Formula; Space group; Method; Remark; Mixing energy relative to Pb2Sn2SeTe3 and Pb2Sn2SeS3 in the Cmmm structure [meV/atom]
Pb4Sn4Se2TeS5; Immm; vdW-DF2; doubtful: it includes the strain energy of another functional's geometry; 21.72
Pb4Sn4Se2Te5S; C2/m; PBEsol; doubtful: the cell and its end members may not have kept one structure; 5.706